| formula | space group | case | method | remark | result |
|---|---|---|---|---|---|
| SiMe3Cl adsorbed on amorphous Al2O3 with 7.2 OH per nm² | - | associative (non-dissociative) adsorption at 0.90 nm⁻² | RPBE-D3//r2SCAN+rVV10 | not checked against measurements; one small patch, and a learned potential made the glass; the surface is metastable, as it has a lower form; at best metastable, as a reacted form is lower in r2SCAN+rVV10 | energy of adsorption, negative when adsorption is favorable -0.68 eV |
| B1 MgO with 4 substitutional Be on the Mg sublattice per 16-formula-unit supercell | - | one quasi-random cell, (111) film clamped to the lattice of NbN, space group P1, pseudocubic axes a ≤ b ≤ c, single domain at 0 K and fixed strain | LDA | not checked against measurements; the rock-salt cell is probably only metastable; the rock-salt cell is far from its ideal form; for one orientation of the dopants; r2SCAN+rVV10 misses the rise in permittivity seen in real (Be,Mg)O films | out-of-plane dielectric constant between fields of ±1 MV/cm 12.4; induced OOP polarization at 1 MV/cm (dielectrically stiffer sense) 0.99 μC cm⁻²; stored energy density at an out-of-plane field of 1 MV/cm in the stiffer direction 0.49 J/cm³ |
| HfRhSn | P6̄2c, No. 190 | at the r2SCAN equilibrium geometry | PBEsol + Boltzmann transport with a constant mean free path | the same calculation in r2SCAN missed its lab check; so anisotropic that a polycrystal's value can lie far from the mean | low-field ordinary Hall constant at 295 K for a field applied along the a direction (positive if hole-like) -5.16 ×10⁻¹⁰ m³/C; ordinary part of the weak-field Hall coefficient at 295 K for H//c (R_H < 0 if electron-like) -28.1 ×10⁻¹⁰ m³/C; orientationally averaged weak-field ordinary Hall coefficient at 295 K -12.8 ×10⁻¹⁰ m³/C |
| gas-phase dissociative electron attachment e⁻ + Ru(EtCp)Me → Ru(EtCp) + CH3⁻ | - | - | B2GP-PLYP-D3(BJ)//ωB97X-D3(BJ) | not checked against measurements | thermochemical threshold at 0 K 3.07 eV |
| AlN (wurtzite), Ca content 16.7% and Si content 16.7% of cation sites | - | (0001) film, +1% biaxial strain, one Al₃₂Ca₈Si₈N₄₈ SQS | r²SCAN | the same calculation in r2SCAN+rVV10 missed its lab check | piezoelectric coupling coefficient k_t^2 4.5 % |
| Al₀.₆₇Sc₀.₃₃N (wurtzite), Mg content 4.17% and Hf content 4.17% of cation sites | - | stress-free, Al₂₈Sc₁₆Hf₂Mg₂N₄₈ SQS supercell, one configuration, monodomain | r²SCAN | not checked against measurements | stress-form piezoelectric constant (e33) 2.58 C/m²; stress-form piezoelectric constant (e31) -0.70 C/m²; stress-form piezoelectric constant (e15) -0.22 C/m²; e31,f -2.47 C/m² |
| a free-standing (100) film of 6 cation layers cut from polar orthorhombic (Pca21) HfO2 | - | polar axis c, with 1 H2O taken up on each face per 25 Å² cell | one-shot HSE06 on r2SCAN+rVV10 orbitals and geometries | not checked against measurements | relative energy (references: bulk monoclinic P21/c and free H₂O, 0 K) 183.0 meV per cation; total energy of the corresponding bulk phase relative to the bulk m-phase (P21/c) 71.9 meV per cation |
| the gas-phase reaction Al(acac)I2 → AlI2 + acac | - | acac: acetylacetonate | a collision-limit estimate on ωB97M(2)//PBE0-D3(BJ) with Lindemann falloff | not checked against measurements | log10 of the upper limit to the rate constant in s⁻¹ at 300 °C in 100 Pa of N₂ -30.3 |
| O₂Si | - | O recoil, low-quartz structure, supercell of 180 atoms at 0 K, struck atom bound to 2 Si and launched along [-0.78 1 -0.22 -0.16], 89° from the vector to one of them, O at forward distance 3.5 Å and lateral offset 0.8 Å | r2SCAN molecular dynamics | - | maximum kinetic energy of any atom other than the PKA at a recoil energy of 11.9 eV 2.1 eV; maximum kinetic energy of any atom other than the PKA at a recoil energy of 13.1 eV 0.4 eV; maximum kinetic energy of any atom other than the PKA at a recoil energy of 14.3 eV 1.4 eV |
| MoOCl₄* dissociation into MoOCl₃* and Cl* on the Si-terminated (112) surface of tetragonal MoSi₂ with 12.1 preadsorbed O atoms per nm² | - | 1.24 nm² surface supercell | r2SCAN+rVV10//rev-vdW-DF2 | the same calculation in rev-vdW-DF2 missed its lab check on clean surfaces' barriers; the layer has a lower arrangement that the search missed; the surface itself rearranges; may include a further rebuilding of the surface; it binds differently on the clean surface; the top lies below the separated reactants or products | ΔΔE_TS (covered − clean, each vs. gas phase) 0.90 eV |
| polar o-phase of Hf₀.₅Zr₀.₅O₂ (Pca2_1) with Ge substituting 3.12% of the cations and 3.12% of the O sites left vacant without charge compensation | - | σ = 0, Zr₁₆Hf₁₅GeO₆₂ SQS (one configuration), monodomain, direction 1 = longest axis, direction 3 = +P defined from the fluorite structure | LDA | not checked against measurements | piezoelectric tensor component d33 -3.5 pm/V; piezoelectric tensor component d31 -0.8 pm/V; piezoelectric tensor component d32 -3.3 pm/V; piezoelectric tensor component d15 -1.7 pm/V; piezoelectric tensor component d24 8.6 pm/V; d33,f of a substrate-clamped film along the c axis -4.92 pm/V |
| reaction AlCpI2* → AlCpI* + I* on Al/Ir-terminated IrAl(110) | - | - | RPBE//rev-vdW-DF2 | no saddle was found on the path | energy of the highest point on the proposed path relative to the adsorbed reactant 0.47 eV; apparent activation energy along the proposed path, relative to the reactant in the gas phase -1.21 eV |
| amorphous In-Ga oxide (In:Ga = 1:1) | - | O atom (neighbours Ga at 1.85 Å (which has 4 O), Ga at 1.91 Å (4 O), Ga at 1.91 Å (4 O)), defect-free, quenched sample 2, 1 eV broadening, energy scale calibrated to ZnO's measured peak | r2SCAN with a full core hole | such values missed their lab check; a learned potential made the glass | X-ray absorption onset E_onset at the O K edge (0.25 Mb criterion) 533.14 eV; center of gravity of the O K-edge absorption from 528 to 548 eV 538.69 eV; X-ray absorption peak energy E_p (O K edge, 1st of 3 peaks) 535.3 eV; energy position of oxygen K-edge XANES peak 2 of 3 541.2 eV; energy of the 3rd of 3 absorption maxima at the oxygen K edge 545.0 eV |
| bare Mo(110) as against amorphous SiO₂ with 4.1 × 10¹⁴ OH/cm² | - | initial uptake of bis(tert-butylimido)bis(dimethylamido)molybdenum after the inhibitor aniline (100 Pa; a layer with a one-molecule gap in each cell wherever it stays), 10 Pa precursor partial pressure | transition-state theory on rev-vdW-DF2//r2SCAN+rVV10 (no better than guessing on published processes) | this method missed its lab check on sticking probabilities; first steps on ideal surfaces, not a film's selectivity; one patch of a glass that a learned potential made; the limits are for a further step that takes 1 s or no time; the slab has a lower form; this approach missed its lab check on selectivity; uptake on Mo(110) is rough; uptake on SiO2 may be too high | lower bound on log10 of the ratio of uptake rates, Mo(110) to SiO₂, at 150 °C -5.0; lower bound on log10 of the ratio of uptake rates, Mo(110) to SiO₂, at 250 °C -8.6; lower bound on log10 of the ratio of uptake rates, Mo(110) to SiO₂, at 350 °C -10.9; upper limit of the common logarithm of the uptake rate on Mo(110) divided by that on SiO₂, 150 °C -2.3; upper limit of the common logarithm of the uptake rate on Mo(110) divided by that on SiO₂, 250 °C -3.8; upper limit of the common logarithm of the uptake rate on Mo(110) divided by that on SiO₂, 350 °C -4.8 |
| HfO₄Zr | Pc, No. 7 | Va_Zr, polar orthorhombic phase, Hf and Zr in alternate (001) planes, charge -1, spin 1/2, about C1 symmetry, nucleus: Zr with 7 O at 2.09 to 2.32 Å, 2.98 Å from the atom with the most spin | r2SCAN on HSE06 geometries | the state is in doubt | e²qQ/h (⁹¹Zr) -35.6 MHz; spin density integrated over the atom's Voronoi cell 0.007 electrons |
| diamond cubic Si | Fd3̄m, No. 227 | Cᵢ–C_Si, charge 0, spin 1, about D2d symmetry, nucleus: C with 1 C at 1.42 Å and 2 Si at 1.90 Å, part of the defect and with the most spin, mean of 2 alike | DD-PBE0 on HSE06 geometries | - | A_iso(¹³C) 17.6 MHz; dipolar ¹³C hyperfine coupling constant T (A∥ = a_iso + 2T) 24.3 MHz; spin density integrated over the atom's Voronoi cell 0.567 electrons |
| β-ZrF4(100) | - | reaction Zr(OiPr)2* + F* + iPrOH(g) → Zr(OiPr)3* + HF(g) at a top Zr atom (originally bonded to 6 F), 1.54 nm² cell | ωB97M-V//r2SCAN+rVV10 | not checked against measurements; a state may be metastable | ligand uptake energy (negative = exothermic) 0.61 eV |
| Si nitride Si-N scission by HF (Si(NHSiH₃)₂(NH₂)-NH₂ cluster, aqueous phase) | - | with 3 extra explicit water molecules and 1 M etchant, via an associative route | ωB97M-V/C-PCM//B3LYP-D4 | this method missed its lab check; the change with temperature is unreliable; ωB97M-V's Si-N barriers are far below those from measured etch rates | common logarithm of the transition-state theory (TST) rate per bond per second in 1 molar etchant at 80 °C 7.5 |
| TiN(111) with a complete O monolayer at the would-be N positions and 1/3 ML of H bound to O | - | C atom (in C6H19N2Si, which has no bond to the surface; bonded to 3 H and N; C-N 1.46 Å) of reacted SiMe2(NMe2)2 (turned into C6H19N2Si (with H from the slab, with no bond to the surface)), adsorbed at a surface density of 1.08 × 10¹⁴ per cm² | PBEsol ΔSCF on r2SCAN+rVV10 geometries | not checked against measurements; an idealized termination; other products may be lower; the hole is probably overscreened in this small cell; a charge-transfer final state, so the main line may lie higher | C 1s core-level shift (CLS) referenced to C with 3 H and one N as neighbors in the free SiMe2(NMe2)2 molecule, with the adsorbate-free substrate's work function added -0.41 eV |
| amorphous InGaZnO₄ surface bearing 6.9 OH groups per nm² | - | reaction O-H* + Ru(tmm)(CO)3 → O-Ru(CO)3(tmm·H)* (Ru(tmm)(CO)3 = tricarbonyl(trimethylenemethane)ruthenium), 1.16 nm² surface unit cell | ωB97M-V//r2SCAN+rVV10 | not checked against measurements; one patch of a glass that a learned potential made; the slab has a lower form | E(adsorbed products) − E(separated reactants) -0.77 eV |
| aqueous cleavage of the Sn-O bond of Sn(OH)3-OGa(OH)2(H2O) (a cluster model of an oxide of In, Ga, Zn or Sn, such as IGZO or ITO) by H2O2 (keeping its O-O bond) | - | 3 additional explicit waters, etchant concentration 1 mol L⁻¹, via initial coordination of the entering ligand to the metal, not the lowest route located | LC-ωPBE-D3(BJ)/SMD//B3LYP-D4 | this method missed its lab check; the metal has fewer neighbors than in many solids, so may react far more easily than its film; the metal may hold too few waters; ωB97M-V's barriers on metals are below measured ones; forms with a further bridge, which can be much lower, were left out | ΔG‡ at 25 °C (maximum rise in G from the reactants or any prior minimum) 49.9 kJ/mol |
| gaseous SiH2Cl2⁻ | - | doublet, anion of: dichlorosilane (DCS) | ωB97X-D3(BJ) | - | distance from central Si to ligand H 1.490 Å; distance from central Si to ligand Cl 2.298 Å; Cl–Si–Cl valence angle 165 °; smallest angle between Si–Cl and Si–H bonds at the same Si atom 94 °; maximum Cl–Si–H valence angle 95 °; H–Si–H valence angle 109 ° |
| Ga dangling bond back-bonded to three N atoms near the interface of SiO₂ on the polar faces of Al₀.₂₅Ga₀.₇₅N | - | 0.6 Å into the Al0.25Ga0.75N from interface 1, the metal face, (0001), of Al0.25Ga0.75N against SiO2, total charge 0, reaction: Ga• + H2O → Ga-OH + H | RPBE | one path at one site in one model; the released atom ends up bonded, not free; may include a change elsewhere in the stack; the products have a lower arrangement; not checked against measurements | energy change from the isolated neutral dangling bond and gaseous H₂O to the final state 0.91 eV |
| gaseous CoH(CO) | - | name: carbonylhydridocobalt | PBE0-D3(BJ)//ωB97X-D3(BJ) | not checked against measurements; a ground state's spin is unsure | adiabatic ionization energy 8.27 eV |
| β-Si₃N₄(0001) with 6.0 NH₂/nm² and 6.0 NH/nm² | - | band of the antisymmetric N-H stretch of weakly hydrogen-bonded NH2 bonded to Si (2 modes per cell) at the reacting site before the step N-H* + SiMe3Cl → N-SiMe3* + HCl, 1.5 nm² supercell | PBEsol | not checked against measurements; rough, from few k-points | per-cell infrared absorption intensity summed over x and y in the surface plane 72 km/mol |
| Ta₂O₅ (amorphous) | - | reaction Ta-O + NH3 → Ta-NH2 + H-O of one molecule with one Ta-O bond, at one 1.92 Å bond picked for a low product, with the attacked Ta bonded to 5 O, and the leaving O to 2 Ta at an angle of 153° to the bond, in the product | r2SCAN+rVV10 | a learned potential made the glass; other bonds change too; the attacked bond doesn't fully break | d(Ta–O) between the attacked and leaving atoms 2.17 Å; internuclear distance r between the attacked tantalum and the nitrogen of the attacking molecule 2.32 Å; distance between the attacking molecule's nitrogen and the transferring hydrogen 2.59 Å; distance d(O–H) between the leaving and transferred atoms 1.01 Å |
| boron incorporated at one Al lattice site 4.0 Å beneath the Al₃Ti(110) surface (Al-terminated) | - | - | rev-vdW-DF2 | - | B z-coordinate relative to the top atoms of the clean slab (positive towards vacuum) -3.99 Å; off-centre displacement of the boron atom 0.03 Å; closest boron–titanium contact distance 2.41 Å; closest boron–aluminum contact distance 2.86 Å; QTAIM charge of B -1.23 e; maximum atomic displacement d_max in the host 0.33 Å |
| vacancy-compensated Mg-doped HfO₂ in the antipolar Pbca structure, 3.12% Mg on cation sites, 1.56% V_O on O sites | - | Hf₃₁MgO₆₃ SQS supercell, one configuration, matched to the polar phase's (111) plane at -3% biaxial strain, own lowest-energy orientation | r2SCAN+rVV10 | - | ECN(Mg) 5.7; average bond length of Mg 2.089 Å; ECN(Hf) 6.7; average bond length of Hf 2.109 Å; ECN(O) 3.4; average bond length of O 2.108 Å |
| clean In₀.₅Ga₀.₅P (110) facet | - | reaction Ga(CH3)3(g) → Ga(CH3)2* + CH3* (dissociative adsorption; Ga(CH3)2 goes to the P atom and CH3 to the Ga atom) at two bonded surface atoms (bare Ga and bare P), surface cell area 1.36 nm² | HSE06-D3(BJ)//r2SCAN+rVV10 | not checked against measurements; one random arrangement of the alloy | reaction energy relative to the separated reactants -1.65 eV |
| F interstitial in amorphous In-Ga-Zn-O (In:Ga:Zn = 5:1:6) | - | fluoride site at q = -1, bond lengths F–Zn 2.07 and 2.11 Å, F–In 2.20 Å, E_F at the CBM, relative to ½F₂ | r²SCAN | a learned potential made the glass; not checked against measurements; one site in one model | formation energy at charge -1 -3.14 eV |
| Ru(0001), with a quarter layer of O in hcp hollows (2×2) | - | I atom (bonded to Hf, and to 3 Ru of the surface; one of 2 alike) of intact adsorbed HfI4, coverage 0.99 per nm² | r2SCAN ΔSCF on r2SCAN+rVV10 geometries | not checked against measurements; partly dissociated, with a bond stretched by over 18%; a bond of the surface opens | ΔBE(I 3d5/2) vs. I bonded to Hf in HfI₄(g) (adsorbate-free surface work function Φ added) -1.08 eV; initial-state term of ΔE_B(I 3d5/2) relative to I attached to Hf in HfI₄ gas, after adding the work function Φ of the adsorbate-free surface 1.48 eV; final-state contribution to the I 3d5/2 core-level shift relative to I bonded to Hf in gas-phase HfI₄, with the work function of the adsorbate-free surface added -2.56 eV |
| Ba-alloyed SrTiO₃ perovskite with 3 Ba on the Sr sublattice per 4 formula units | - | lowest arrangement found, (111) film at 0% biaxial strain, space group Pm | PBEsol | not checked against measurements; for one orientation of the dopants | lowest non-acoustic phonon frequency at the gamma point (20-atom cell, LO-TO splitting omitted) 93 cm-1; ω_max(Γ) (optical modes, 20-atom cell, no LO-TO splitting) 782 cm-1 |